First-principles data

PtBiSb (P213), (100) surface; r²SCAN+rVV10; specific surface energy: 0.92 J/m²